GaN:Cl (P6₃mc) with [Cl] = 6.1×10²⁰ cm⁻³ (1.39% of N sites), periodic array of neutral dopants, at the undoped r2SCAN lattice, no spin-orbit coupling | r2SCAN (remark: not checked against measurements) | number of free electrons donated by each dopant atom 2